DFT results

[r2SCAN meta-GGA] PtIr [R-3m, No. 166]: Vzz(Ir) = 3.31 ×10²¹ V/m², asymmetry parameter of the electric field gradient at Ir = 0.00, absolute value of eQV_zz/h at the iridium nucleus = 65.3 MHz, highest nuclear quadrupole resonance frequency of iridium = 32.7 MHz, Vzz(Pt) = 2.00 ×10²¹ V/m², asymmetry parameter of the electric field gradient at Pt = 0.00
[r2SCAN meta-GGA] AuPt3B [R-3m, No. 166]: Vzz(Pt) = -5.77 ×10²¹ V/m², asymmetry parameter of the electric field gradient at Pt = 0.54, Vzz(Au) = 14.1 ×10²¹ V/m², asymmetry parameter of the electric field gradient at Au = 0.00, absolute value of eQV_zz/h at the gold nucleus = 186 MHz, highest nuclear quadrupole resonance frequency of gold = 93.2 MHz
[r2SCAN meta-GGA] SrIrZnGa2 [P4/mmm]: Vzz(Ir) = 0.83 ×10²¹ V/m², asymmetry parameter of the electric field gradient at Ir = 0.00
[r2SCAN meta-GGA] In3IrSc3Ge2 [P-62m, No. 189]: Vzz(Ir) = 4.30 ×10²¹ V/m², asymmetry parameter of the electric field gradient at Ir = 0.00
[r2SCAN meta-GGA] SnIrBaGe2 [I4mm, No. 107]: Vzz(Ir) = 1.54 ×10²¹ V/m², asymmetry parameter of the electric field gradient at Ir = 0.00
[r2SCAN meta-GGA] K2Ag2Au [Immm]: Vzz(Au) = -27.0 ×10²¹ V/m², asymmetry parameter of the electric field gradient at Au = 0.50, absolute value of eQV_zz/h at the gold nucleus = 357 MHz, highest nuclear quadrupole resonance frequency of gold = 186 MHz
[r2SCAN meta-GGA] PtPd2Ta [I4/mmm, No. 139]: Vzz(Ta) = -3.00 ×10²¹ V/m², highest nuclear quadrupole resonance frequency of tantalum = 49.3 MHz
[r2SCAN meta-GGA] Li2Tl2IrO6 [C2/m]: Vzz(Ir) = 11.2 ×10²¹ V/m², asymmetry parameter of the electric field gradient at Ir = 0.50, absolute value of eQV_zz/h at the iridium nucleus = 221 MHz, highest nuclear quadrupole resonance frequency of iridium = 115 MHz
[r2SCAN meta-GGA] HgAg2OCl2 [Cmc2_1, No. 36]: Vzz(Hg) = -59.9 ×10²¹ V/m², asymmetry parameter of the electric field gradient at Hg = 0.03, absolute value of eQV_zz/h at the mercury nucleus = 561 MHz, highest nuclear quadrupole resonance frequency of mercury = 280 MHz
[r2SCAN meta-GGA] Pt2FeMn [Cmmm, No. 65]: Vzz(Pt) = 9.57 ×10²¹ V/m², asymmetry parameter of the electric field gradient at Pt = 0.10
[r2SCAN meta-GGA] Ga3AuHf3 [C2/m, No. 12]: Vzz(Au) = 18.6 ×10²¹ V/m², asymmetry parameter of the electric field gradient at Au = 0.41, absolute value of eQV_zz/h at the gold nucleus = 246 MHz, highest nuclear quadrupole resonance frequency of gold = 126 MHz
[r2SCAN meta-GGA] AgPt2Sc2 [P4/mbm, No. 127]: Vzz(Pt) = 14.8 ×10²¹ V/m², asymmetry parameter of the electric field gradient at Pt = 0.02
[r2SCAN meta-GGA] Pt2CoHf [I4/mmm, No. 139]: Vzz(Pt) = 3.74 ×10²¹ V/m², asymmetry parameter of the electric field gradient at Pt = 0.00
[r2SCAN meta-GGA] AuPtRhBa6 [P-31c, No. 163]: Vzz(Pt) = -4.10 ×10²¹ V/m², asymmetry parameter of the electric field gradient at Pt = 0.00, Vzz(Au) = -2.12 ×10²¹ V/m², asymmetry parameter of the electric field gradient at Au = 0.00, absolute value of eQV_zz/h at the gold nucleus = 28.1 MHz, highest nuclear quadrupole resonance frequency of gold = 14.0 MHz
[r2SCAN meta-GGA] IrRhLaO6 [P-31c, No. 163]: Vzz(Rh) = -0.42 ×10²¹ V/m²
[r2SCAN meta-GGA] PtPd6Mo [Amm2, No. 38]: Vzz(Pt) = 8.28 ×10²¹ V/m², asymmetry parameter of the electric field gradient at Pt = 0.75
[r2SCAN meta-GGA] Sn3IrSr3 [C2/m, No. 12]: Vzz(Ir) = 15.7 ×10²¹ V/m², asymmetry parameter of the electric field gradient at Ir = 0.23, absolute value of eQV_zz/h at the iridium nucleus = 310 MHz, highest nuclear quadrupole resonance frequency of iridium = 156 MHz
[r2SCAN meta-GGA] Ca4PtZn [C2/c]: Vzz(Pt) = -12.9 ×10²¹ V/m², asymmetry parameter of the electric field gradient at Pt = 0.10
[r2SCAN meta-GGA] In4Ir4Ba3 [I-43m, No. 217]: Vzz(Ir) = -12.8 ×10²¹ V/m², asymmetry parameter of the electric field gradient at Ir = 0.00
[r2SCAN meta-GGA] Au2AgMg3 [P4/mmm, No. 123]: Vzz(Au) = -1.99 ×10²¹ V/m², asymmetry parameter of the electric field gradient at Au = 0.00, absolute value of eQV_zz/h at the gold nucleus = 26.3 MHz, highest nuclear quadrupole resonance frequency of gold = 13.1 MHz
[r2SCAN meta-GGA] Pt5AuZn6 [Cmmm]: Vzz(Au) = 22.0 ×10²¹ V/m², asymmetry parameter of the electric field gradient at Au = 0.09, absolute value of eQV_zz/h at the gold nucleus = 292 MHz, highest nuclear quadrupole resonance frequency of gold = 146 MHz
[r2SCAN meta-GGA] Fe2LaGeN [Cmcm, No. 63]: Vzz(Ge) = -1.04 ×10²¹ V/m², asymmetry parameter of the electric field gradient at Ge = 1, absolute value of eQV_zz/h at the germanium nucleus = 4.94 MHz, highest nuclear quadrupole resonance frequency of germanium = 0.752 MHz, asymmetry parameter of the electric field gradient at N = 0.02
[r2SCAN meta-GGA] IrMgNaO4 [Imma, No. 74]: Vzz(Ir) = 8.59 ×10²¹ V/m², asymmetry parameter of the electric field gradient at Ir = 0.65, absolute value of eQV_zz/h at the iridium nucleus = 169 MHz, highest nuclear quadrupole resonance frequency of iridium = 90.5 MHz
[r2SCAN+rVV10] TaAuTl2S4 [Fddd, No. 70]: Vzz(Au) = -14.1 ×10²¹ V/m², asymmetry parameter of the electric field gradient at Au = 0.29, absolute value of eQV_zz/h at the gold nucleus = 186 MHz, highest nuclear quadrupole resonance frequency of gold = 94.3 MHz
[r2SCAN meta-GGA] La2IrGa3 [Cm]: Vzz(Ir) = -9.15 ×10²¹ V/m², asymmetry parameter of the electric field gradient at Ir = 0.38, absolute value of eQV_zz/h at the iridium nucleus = 181 MHz, highest nuclear quadrupole resonance frequency of iridium = 92.5 MHz
[r2SCAN meta-GGA] Ir2Y5 [C2/c, No. 15]: Vzz(Ir) = 22.6 ×10²¹ V/m², asymmetry parameter of the electric field gradient at Ir = 0.39, absolute value of eQV_zz/h at the iridium nucleus = 446 MHz, highest nuclear quadrupole resonance frequency of iridium = 229 MHz
[r2SCAN meta-GGA] AuPdCa2 [P2_1/m, No. 11]: Vzz(Au) = 16.0 ×10²¹ V/m², asymmetry parameter of the electric field gradient at Au = 0.55
[r2SCAN+rVV10] SnAuSbTe3 [P2_1/m, No. 11]: Vzz(Au) = -9.09 ×10²¹ V/m², asymmetry parameter of the electric field gradient at Au = 0.96, absolute value of eQV_zz/h at the gold nucleus = 120 MHz, highest nuclear quadrupole resonance frequency of gold = 68.7 MHz
[r2SCAN meta-GGA] AuPb2 [I4/mcm]: Vzz(Au) = -15.3 ×10²¹ V/m², asymmetry parameter of the electric field gradient at Au = 0.00, absolute value of eQV_zz/h at the gold nucleus = 202 MHz, highest nuclear quadrupole resonance frequency of gold = 101 MHz, asymmetry parameter of the electric field gradient at Pb = 0.44
[r2SCAN meta-GGA] CuPdLa4 [P4/mcc, No. 124]: Vzz(La) = -10.9 ×10²¹ V/m², asymmetry parameter of the electric field gradient at La = 0.84, absolute value of eQV_zz/h at the lanthanum nucleus = 54.5 MHz, highest nuclear quadrupole resonance frequency of lanthanum = 10.8 MHz
[r2SCAN meta-GGA] Ga4AuPt3La2 [P-4m2, No. 115]: Vzz(Au) = 6.82 ×10²¹ V/m², asymmetry parameter of the electric field gradient at Au = 0.00
[r2SCAN meta-GGA] AgPt2Y4 [R-3m, No. 166]: Vzz(Pt) = 1.15 ×10²¹ V/m², asymmetry parameter of the electric field gradient at Pt = 0.00